Crystal; Space group; Case; Functional; Remark; Result
TlFeS2; C2/m; (100) surface, 10.1 Å film; r2SCAN; "not the ground state; doubtful"; DOS within ~0.2 eV of E_F 0.789 states/eV per atom
hexagonal Nd-Ag-Sn compound NdAgSn; P6₃mc; -; PBEsol+U+SOC; -; "DOS within ~0.2 eV of E_F 0.185 states/eV per atom; largest atomic spin magnetic moment 2.828 μB; maximum on-site orbital magnetic moment (absolute value) 3.388 μB"
trigonal Pt-Cu-Al compound PtCu₂Al₂; P3m1; (11-20) surface plane, 6.1 Å film; PBEsol; -; DOS within ~0.2 eV of E_F 0.431 states/eV per atom
hexagonal Ca-La-Rh-In compound CaLaRh₄In₂; P-6m2; (11-20) surface plane, 4.5 Å film; optB88-vdW; -; DOS within ~0.2 eV of E_F 0.837 states/eV per atom
monoclinic zirconium titanium nitride ZrTiN; C2/m; (010) surface plane, 9.5 Å film; rMS-RPBEl; -; DOS within ~0.2 eV of E_F 0.837 states/eV per atom
monoclinic Au-Ag compound Au₂Ag₃; C2/m; (001) surface plane, 9.1 Å film; HSE06; -; DOS within ~0.2 eV of E_F 0.279 states/eV per atom
tetragonal Nb-V-Au compound Nb₂VAu; P4/mmm; (110) surface plane, 4.6 Å film; r2SCAN; -; DOS within ~0.2 eV of E_F 0.859 states/eV per atom
hexagonal Mg-Ru-Rh-Sn compound Mg₃RuRh₂Sn₃; P-62m; -; HISS; doubtful; DOS within ~0.2 eV of E_F 0.303 states/eV per atom
Hf2Ta3; C2/m; -; OFR2; -; DOS within ~0.2 eV of E_F 1.199 states/eV per atom
tetragonal Pd-Au-Sn compound PdAuSn; I4mm; (110) surface plane, 15.0 Å film; r2SCAN; -; DOS within ~0.2 eV of E_F 0.313 states/eV per atom
tetragonal Mo-Rh-Zn compound MoRh₂Zn; P4/mmm; (110) surface plane, 7.9 Å film; TM; -; DOS within ~0.2 eV of E_F 0.761 states/eV per atom
orthorhombic molybdenum carbide Mo₂C; Pnnm; -; HISS+SOC; -; DOS within ~0.2 eV of E_F 0.435 states/eV per atom
Y-Au-In compound YAu₂In; -; (110) slab, about 7 Å thick, with Hg for the outermost Au; HSE06; doubtful; DOS within ~0.2 eV of E_F 0.611 states/eV per atom
tetragonal Ca-La-Y compound Ca₂LaY; P4mm; -; r2SCAN; -; "DOS within ~0.2 eV of E_F 1.393 states/eV per atom; Fermi-surface average of v_F 1.752 10⁵ m/s"
ScVFe2; P4/mmm; -; HSE06; -; DOS within ~0.2 eV of E_F 0.149 states/eV per atom
tetragonal Nb-Ru compound Nb₂Ru; I4/mmm; -; HSE06; -; "DOS within ~0.2 eV of E_F 0.559 states/eV per atom; Fermi-surface average of v_F 5.448 10⁵ m/s"
CoPt2Ni; R-3m; (11-20) surface, 8.0 Å film; HSE06; -; "DOS within ~0.2 eV of E_F 0.287 states/eV per atom; spin polarisation near the Fermi level -41.46 %; largest atomic spin magnetic moment 2.445 μB"
orthorhombic Np-Pt compound NpPt; Cmcm; (010) surface plane, 20.6 Å film; PBEsol; -; "DOS within ~0.2 eV of E_F 3.833 states/eV per atom; spin polarisation near the Fermi level 84.54 %; largest atomic spin magnetic moment 3.627 μB"
tetragonal Rh-Ni-Al compound RhNi₄Al₅; P4/mmm; (101) surface plane, 8.5 Å film; PBEsol; -; DOS within ~0.2 eV of E_F 0.488 states/eV per atom
orthorhombic Ca-La-Ir compound Ca₂LaIr; Pnma; (100) surface plane, 3.8 Å film; mBEEF; -; DOS within ~0.2 eV of E_F 0.631 states/eV per atom
tetragonal Rh-Ni-Cu compound RhNiCu₄; P4/mmm; (110) surface plane, 3.6 Å film; mBEEF; doubtful; DOS within ~0.2 eV of E_F 0.607 states/eV per atom
francium bismuth fluoride Fr₂BiF₆; -; (10-11) slab, about 8 Å thick (on the ordered crystal's own axes), with Br for the outermost F; r2SCAN; -; DOS within ~0.2 eV of E_F 0.219 states/eV per atom
scandium nickel silicide Sc₂Ni₆Si; -; (0001) slab, about 11 Å thick (on the ordered crystal's own axes), with Pt for the outermost Ni; r2SCAN; -; DOS within ~0.2 eV of E_F 0.428 states/eV per atom
orthorhombic lanthanum palladium germanide La₃Pd₃Ge; Imm2; (010) surface plane, 10.8 Å film; r2SCAN+SOC; -; DOS within ~0.2 eV of E_F 0.625 states/eV per atom
Tm2Pd2In; P4/mbm; -; mTASK; -; "DOS within ~0.2 eV of E_F 1.878 states/eV per atom; spin polarisation near the Fermi level -76.03 %; largest atomic spin magnetic moment 1.464 μB"
rhombohedral Au-Sn-Bi compound Au₃Sn₃Bi; R-3; (0001) surface plane, 12.1 Å film; PBEsol; -; DOS within ~0.2 eV of E_F 0.458 states/eV per atom
Mg3AgCu2; P4/mmm; (110) surface, 4.4 Å film; r2SCAN; doubtful; DOS within ~0.2 eV of E_F 0.462 states/eV per atom
tetragonal zirconium gallium selenide ZrGaSe; P4/nmm; -; HISS; -; DOS within ~0.2 eV of E_F 0.318 states/eV per atom
Nb3Ru4Cu; I4/mmm; -; PBEsol; -; "DOS within ~0.2 eV of E_F 0.345 states/eV per atom; arithmetic mean of the Voigt and Reuss shear moduli 100.5 GPa; Young's modulus (Voigt–Reuss–Hill average) 266.1 GPa; single-crystal elastic constant C11 406.5 GPa; single-crystal elastic constant C12 164.2 GPa; single-crystal elastic constant C13 188.6 GPa"
MoRu2Ni2; I4mm; (110) surface, 5.5 Å film; v2-sregTM; -; DOS within ~0.2 eV of E_F 1.265 states/eV per atom
orthorhombic Ta-Rh compound TaRh₂; Pnma; (001) surface plane, 8.2 Å film; r2SCAN+SOC; -; DOS within ~0.2 eV of E_F 0.543 states/eV per atom
vanadium rhodium arsenide VRhAs; -; (100) slab, about 12 Å thick; optB88-vdW; -; "DOS within ~0.2 eV of E_F 0.677 states/eV per atom; spin polarisation near the Fermi level 12.84 %; largest atomic spin magnetic moment 1.006 μB"